Simulation summary

(PCl3)(P4O9) (R3, rhombohedral); r²SCAN+D4; E_f -1.72 eV atom⁻¹
Be2(SO4)F2 (I-42d, tetragonal); DFT-r2SCAN; crystallographic density Dx 2.37 g cm⁻³; E_coh per atom 5.11 eV atom⁻¹
ThMn2Be2 (I4/mmm); DFT-r2SCAN; crystallographic density Dx 7.25 g cm⁻³; E_compound − E_competing phases 188 meV atom⁻¹; E_coh per atom 3.96 eV atom⁻¹; density of states at the Fermi energy 0.54 per eV per atom
anatase hafnium dioxide; r²SCANh; E_f -3.80 eV atom⁻¹; vs measured: HfO2 (phase not stated): formation enthalpy -271.1 kcal/mol, or -3.919 eV/atom (298 K)
α-tellurium(I) iodide (P-1, triclinic); r²SCAN+rVV10; E_f -0.08 eV atom⁻¹; vs measured: formation enthalpy -0.0412 eV/atom (α, 298.15 K, vapour pressure)
Fr2GeH6 (Fm-3m); r²SCANh; net magnetic moment μ 0.00 Bohr magnetons per atom
SbBr4Cl (P-1, triclinic); r²SCAN+D4; average volume per atom 31.9 A^3/atom
TaWTe (P4/nmm, tetragonal); DFT-PBE; crystallographic density Dx 12.67 g cm⁻³; E_compound − E_competing phases 197 meV atom⁻¹; E_coh per atom 6.36 eV atom⁻¹; density of states at the Fermi energy 0.53 per eV per atom
Cs2MnTe2 (Ibam); DFT-PBE; crystallographic density Dx 4.30 g cm⁻³; E_compound − E_competing phases -35 meV atom⁻¹; E_coh per atom 2.84 eV atom⁻¹
SrEuAs2 (P63/mmc, hexagonal); DFT-r2SCAN; E_f -1.31 eV atom⁻¹
Y2CoAl6 (Fm-3m); DFT-PBE; average volume per atom 18.2 A^3/atom
NpZn2 (P6/mmm, hexagonal); DFT-r2SCAN; crystallographic density Dx 11.08 g cm⁻³; E_compound − E_competing phases -62 meV atom⁻¹; E_coh per atom 2.69 eV atom⁻¹; density of states at the Fermi energy 0.33 per eV per atom